DFT results

According to r2SCAN, Zr₃TaFe₈ (0001) (R3m) has a r²SCAN ΔE_ads(H) of -0.82 eV, a r²SCAN ΔE_ads(S) of -3.57 eV and a r2SCAN-calculated ΔΔE_ads(H − S) of 2.75 eV.

According to r2SCAN, Hf₄N (100) (Pm-3m) has a r²SCAN ΔE_ads(H) of -0.92 eV, a r²SCAN ΔE_ads(N) of -4.06 eV and a r2SCAN-calculated ΔΔE_ads(H − N) of 3.138 eV.